Calculated properties

| Compound | System | Method | Remark | Result |
|---|---|---|---|---|
| bare C54-TiSi2(001) | reaction MoCp2H2 → MoH(C5H5)2* + H* (MoCp2H2 = bis(cyclopentadienyl)dihydridomolybdenum), 1.57 nm² cell | r2SCAN+rVV10 | not checked against measurements; a structure isn't fully relaxed; the slab has a lower form | adsorbed-product state energy with respect to the isolated reactants -2.26 eV |
| fragmentation of surface-bound Si₃H₈ into surface-bound SiH₃SiH₂ and SiH₃ on the silicon-terminated (101̄1) face of MoSi₂ in its hexagonal form | - | rev-vdW-DF2 | not checked against measurements; a bond is so stretched that an adsorbate may be little more than its pieces | ΔE of reaction with adsorbates at infinite separation -1.42 eV |